Within PBEsol, tetragonal Al4GaN5 (space group I-4, tetragonal) is found to have a θD from elastic constants of 825.1 K.

hexagonal Co3Cr (space group P6_3/mmc, hexagonal) was studied in LDA, where its magnetic moment per atom equals 0.00 μ_B/atom.

Within r2SCAN+D3(BJ), trigonal Hf3S4Te2 (space group P3m1, trigonal) is found to have a near-Fermi-level density of states (DOS, window half-width ≈ 0.4 eV) of 0.191 states/eV per atom.

Within r2SCAN, a tellurium-on-bromine substitution in tetragonal Ba2BrF2I (space group P4mm, tetragonal) (1-in-4 replacement) is found to have a net μ_spin per cell of 1 μB.

Within TM, an aluminum-on-silicon substitution in monoclinic AsS2Sc4Si (space group P2/m, monoclinic) (1-in-4 replacement) (remark: doubtful: it includes the strain energy of another functional's geometry) is found to have a substitution energy of 1.83 eV.

Within rVV10, a neutral germanium vacancy (site 3 of 4) in monoclinic Bi3Ge4InTe10 (space group Pm, monoclinic) (36-site supercell, all Δμ = 0 relative to the elemental phases) is found to have a formation enthalpy of 1.21 eV.

trigonal HfIr2Sc2(11-20) surface (space group P-3m1, trigonal) (8.9 Å thick) was studied in LDA, where its near-Fermi-level density of states (DOS, window half-width ≈ 0.2 eV) equals 0.847 states/eV per atom.

Within HSE06, tetragonal La2Ni4P3(100) surface (space group I-4m2, tetragonal) (3.9 Å thick) is found to have a calculated band gap Eg of 0.00 eV.

orthorhombic O3SnSr (space group Cmcm, orthorhombic) was studied in AM05 (remark: doubtful: it includes the strain energy of another functional's geometry), where its E_form equals -2.17 eV/atom.

A neutral interstitial hydrogen atom in orthorhombic Al3GaLa2Pd4 (space group C222, orthorhombic) (supercell size: 30 atoms) was studied in r2SCAN, where its near-Fermi-level density of states (DOS, window half-width ≈ 0.4 eV) equals 0.577 states/eV per atom.

Within PBEsol+D3(BJ), an ultrathin sheet of GaSe is found to have an ionization potential of 5.57 eV.

Within SOGGA11, Sb substituting for Ge (10-fold site) in HfTi3Ge2Si6 (space group C2) (1 in 6) is found to have a near-Fermi-level density of states (DOS, window half-width ≈ 0.4 eV) of 0.346 states/eV per atom.

Within optPBE-vdW, Ti substituting for Zr in Zr2PdAl3 (space group R-3m) (1 in 8) is found to have a near-Fermi-level density of states (DOS, window half-width ≈ 0.4 eV) of 0.902 states/eV per atom.

A neutral N interstitial in HfPd9Bi2 (space group P4/mmm) (24-atom cell) was studied in HSE12s, where its near-Fermi-level density of states (DOS, window half-width ≈ 0.4 eV) equals 0.347 states/eV per atom.

Neutral antisite antimony on the phosphorus sublattice (site 4 of 5) in monoclinic B6P5Sb (space group Cm, monoclinic) (48-site supercell, all Δμ = 0 relative to the elemental phases) was studied in HSE06 (remark: doubtful: it includes the strain energy of another functional's geometry), where its formation enthalpy equals 2.19 eV.

A film, in (11-20) orientation, of NSc2Sn (~10 Å thick, indexed on the ordered crystal's axes, outermost Sc replaced by Lu) was studied in PBEsol, where its electron work function equals 3.09 eV.

Within LDA, the (0001) surface of Mg3V2O8 (space group R-3m) (9.1 Å film) is found to have an ionization potential of 7.29 eV.

Within WC, monoclinic BiLa3NP(010) surface (space group P2_1/m, monoclinic) (8.6 Å thick) is found to have a CBM depth below vacuum of 2.05 eV.

Within LDA, orthorhombic Al2GaHf3NiPd2 (space group Amm2, orthorhombic) is found to have a near-Fermi-level density of states (DOS, window half-width ≈ 0.2 eV) of 0.355 states/eV per atom.

orthorhombic AsNiTi(001) surface (space group Pnma, orthorhombic) (10.6 Å thick) was studied in MS1, where its near-Fermi-level density of states (DOS, window half-width ≈ 0.2 eV) equals 0.894 states/eV per atom.

Within GAM, orthorhombic IrPZr(100) surface (space group Pnma, orthorhombic) (9.7 Å thick) is found to have a near-Fermi-level density of states (DOS, window half-width ≈ 0.2 eV) of 0.456 states/eV per atom.

trigonal AgAu2CoIn(11-20) surface (space group P3m1, trigonal) (4.3 Å thick) was studied in PBEsol, where its magnetic moment per atom equals 0.30 μ_B/atom.

An arsenic-on-germanium substitution (site 7 of 9) in orthorhombic Ge9Sn5 (space group Imm2, orthorhombic) (1-in-18 replacement) was studied in r2SCAN, where its a equals 4.257 Å, its lattice parameter b equals 4.263 Å, its lattice constant c equals 42.20 Å, its average distance from the dopant site to its 4 nearest neighbors equals 2.692 Å and its ΔV/V (per-atom volumes) equals 0.979 %.

Within r2SCAN+D3(BJ)-ATM, a neutral bromine vacancy (site 2 of 2) in orthorhombic AuBr3Rb4 (space group Cmmm, orthorhombic) (32-site supercell, all Δμ = 0 relative to the elemental phases) (remark: doubtful: it includes the strain energy of another functional's geometry) is found to have a formation enthalpy of 4.51 eV.